the Bethe-Salpeter equation (on r2SCAN's bands) predicts that Ba8Sc3Sb5O24 in Pm-3m (gap: G0W0) has an Eb^BSE (lowest singlet exciton) of 0.314 eV, a total oscillator strength per unit volume of the lowest-energy bright exciton of 1.07 per nm³ and a lowest bright exciton oscillator strength for optimally polarised light of 1.1 per nm³.
the Bethe-Salpeter equation (on r2SCAN's bands) predicts that CaMg(O2)2 in P21/c (gap: G0W0) has an Eb^BSE (lowest singlet exciton) of 2.829 eV, an energy of the first bright exciton relative to the lowest singlet exciton of 1837 meV, an offset above S1 of the lowest singlet exciton that is not optically dark of 0.000 meV, a total oscillator strength per unit volume of the lowest-energy bright exciton of 0.26 per nm³, a lowest bright exciton oscillator strength for optimally polarised light of 0.8 per nm³ and an exciton singlet–triplet splitting of 1159.8 meV.
the Bethe-Salpeter equation (on r2SCAN's bands) predicts that PbHfCl6 in C2/c has an Eb^BSE (lowest singlet exciton) of 0.864 eV, an exciton singlet–triplet splitting of 103.5 meV, a lowest bright exciton oscillator strength for optimally polarised light of 2.8 per nm³, a total oscillator strength per unit volume of the lowest-energy bright exciton of 0.94 per nm³, an offset above S1 of the lowest singlet exciton that is not optically dark of 194 meV and an energy of the first bright exciton relative to the lowest singlet exciton of 195 meV.
the Bethe-Salpeter equation (on r2SCAN's bands) gives CaO2 in C2/c (gap: G0W0) an Eb^BSE (lowest singlet exciton) of 2.540 eV, an energy of the first bright exciton relative to the lowest singlet exciton of 1618 meV, an offset above S1 of the lowest singlet exciton that is not optically dark of 0.000 meV, a total oscillator strength per unit volume of the lowest-energy bright exciton of 1.29 per nm³, a lowest bright exciton oscillator strength for optimally polarised light of 3.9 per nm³ and an exciton singlet–triplet splitting of 1146.5 meV.
the Bethe-Salpeter equation (on r2SCAN's bands) gives KMgHF2 in P63/mmc an Eb^BSE (lowest singlet exciton) of 1.237 eV, an exciton singlet–triplet splitting of 495.4 meV, a lowest bright exciton oscillator strength for optimally polarised light of 10.5 per nm³, a total oscillator strength per unit volume of the lowest-energy bright exciton of 7.01 per nm³, an offset above S1 of the lowest singlet exciton that is not optically dark of 249 meV and an energy of the first bright exciton relative to the lowest singlet exciton of 249 meV.
the Bethe-Salpeter equation (on r2SCAN's bands) gives Rb2KCu3P2 in R-3m an Eb^BSE (lowest singlet exciton) of 0.168 eV, an offset above S1 of the lowest singlet exciton that is not optically dark of 93 meV and an exciton singlet–triplet splitting of 22.2 meV.
the Bethe-Salpeter equation (on r2SCAN's bands) predicts that MoO3 in R3 (gap: G0W0) has an Eb^BSE (lowest singlet exciton) of 0.981 eV, an energy of the first bright exciton relative to the lowest singlet exciton of 246 meV, an offset above S1 of the lowest singlet exciton that is not optically dark of 0.000 meV and an exciton singlet–triplet splitting of 301.4 meV.
the Bethe-Salpeter equation (on r2SCAN's bands) predicts that As2Cl5 in P-1 has an Eb^BSE (lowest singlet exciton) of 1.742 eV, an offset above S1 of the lowest singlet exciton that is not optically dark of 451 meV and an exciton singlet–triplet splitting of 1407.3 meV.
the Bethe-Salpeter equation (on r2SCAN's bands) gives LiMg6CoTa4O18 in P3 an Eb^BSE (lowest singlet exciton) of 2.169 eV, an energy of the first bright exciton relative to the lowest singlet exciton of 1620 meV, an offset above S1 of the lowest singlet exciton that is not optically dark of 1051 meV, a total oscillator strength per unit volume of the lowest-energy bright exciton of 0.22 per nm³, a lowest bright exciton oscillator strength for optimally polarised light of 0.3 per nm³ and an exciton singlet–triplet splitting of 684.4 meV.
the Bethe-Salpeter equation (on r2SCAN's bands) gives SmHgW2O8 in P-1 an Eb^BSE (lowest singlet exciton) of 0.808 eV, an energy of the first bright exciton relative to the lowest singlet exciton of 238 meV, an offset above S1 of the lowest singlet exciton that is not optically dark of 0.000 meV, a total oscillator strength per unit volume of the lowest-energy bright exciton of 0.17 per nm³, a lowest bright exciton oscillator strength for optimally polarised light of 0.5 per nm³ and an exciton singlet–triplet splitting of 363.4 meV.
the Bethe-Salpeter equation (on r2SCAN's bands) predicts that TeSe2O6 in Pa-3 (gap: G0W0) has an Eb^BSE (lowest singlet exciton) of 0.380 eV, an energy of the first bright exciton relative to the lowest singlet exciton of 0.000 meV, an offset above S1 of the lowest singlet exciton that is not optically dark of 0.000 meV, a total oscillator strength per unit volume of the lowest-energy bright exciton of 2.14 per nm³ and a lowest bright exciton oscillator strength for optimally polarised light of 2.1 per nm³.
the Bethe-Salpeter equation (on r2SCAN's bands) gives GeTe2Se2S6O18F6 in P-1 an Eb^BSE (lowest singlet exciton) of 1.439 eV, an exciton singlet–triplet splitting of 1527.2 meV, a lowest bright exciton oscillator strength for optimally polarised light of 0.6 per nm³, a total oscillator strength per unit volume of the lowest-energy bright exciton of 0.21 per nm³, an offset above S1 of the lowest singlet exciton that is not optically dark of 0.000 meV and an energy of the first bright exciton relative to the lowest singlet exciton of 0.000 meV.
the Bethe-Salpeter equation (on r2SCAN's bands) gives Rb4ThSe8 in I-4 an Eb^BSE (lowest singlet exciton) of 1.195 eV, an offset above S1 of the lowest singlet exciton that is not optically dark of 148 meV and an exciton singlet–triplet splitting of 435.6 meV.
the Bethe-Salpeter equation (on r2SCAN's bands) gives Ca3Zr2O7 in Cmcm an Eb^BSE (lowest singlet exciton) of 0.472 eV, an exciton singlet–triplet splitting of 19.9 meV, an offset above S1 of the lowest singlet exciton that is not optically dark of 0.000 meV and an energy of the first bright exciton relative to the lowest singlet exciton of 250 meV.
the Bethe-Salpeter equation (on r2SCAN's bands) predicts that TlPF6 in C2/c has an Eb^BSE (lowest singlet exciton) of 1.720 eV, an exciton singlet–triplet splitting of 1999.3 meV, a lowest bright exciton oscillator strength for optimally polarised light of 18.7 per nm³, a total oscillator strength per unit volume of the lowest-energy bright exciton of 6.22 per nm³, an offset above S1 of the lowest singlet exciton that is not optically dark of 0.000 meV and an energy of the first bright exciton relative to the lowest singlet exciton of 0.000 meV.
the Bethe-Salpeter equation (on r2SCAN's bands) gives Sb2O(SeO3)2 in Imm2 an Eb^BSE (lowest singlet exciton) of 0.972 eV, an energy of the first bright exciton relative to the lowest singlet exciton of 0.000 meV, an offset above S1 of the lowest singlet exciton that is not optically dark of 0.000 meV, a total oscillator strength per unit volume of the lowest-energy bright exciton of 2.21 per nm³, a lowest bright exciton oscillator strength for optimally polarised light of 6.6 per nm³ and an exciton singlet–triplet splitting of 877.6 meV.